Task: estimate the r2SCAN meta-GGA result for WInO$_4$ (P2$_1$/c, no. 14).
Answer: mean distance from W to its 6 nearest neighbours 1.967 Å

Task: estimate the HSE06 hybrid DFT result for the Ba$_2$AuCu (010) surface (Amm2, no. 38) (slab thickness = 11.3 Å).
Answer: calculated band gap 0.00 eV

Task: estimate the rVV10 result for Zr$_2$Sn$_3$S$_7$Se$_3$ (Cm, no. 8).
Answer: volume 24.6 Å³ per atom

Q: What does PBEsol+DMFT give for a neutral Sr vacancy in SrMnP (P4/nmm) (24-atom cell)?
A: The largest lasting moment of a d shell in the paramagnet is 1.729 μB and the largest instantaneous moment of a d shell is 2.487 μB.

Task: estimate the HSE12s result for the MgIrRhAl (110) surface (F-43m, no. 216) (slab thickness = 6.4 Å).
Answer: calculated band gap 0.00 eV

Task: estimate the r2SCAN+rVV10 result for the ordered AlP$_{0.25}$As$_{0.75}$ (11-20) surface (P3m1, no. 156) (slab thickness = 6.0 Å).
Answer: electron affinity 4.38 eV

Task: estimate the GGA-PBEsol result for a (010) film of Nb3Mo2Ru (about 14 Å thick ({110} on the underlying cubic axes), with Co for the outermost Ru).
Answer: mean distance to the nearest neighbour 2.647 Å, height between the outermost atoms 11.09 Å and distance from a replaced site to the nearest atom of the rest of the film 2.498 Å

Q: What does r2SCAN+rVV10 give for B$_{\mathrm{Si}}$ (site 1 of 2) in two-layer pseudowollastonite (CaSiO$_3$) (1 out of 6) (remark: doubtful: it includes the strain energy of another functional's geometry)?
A: The substitution energy is 3.51 eV.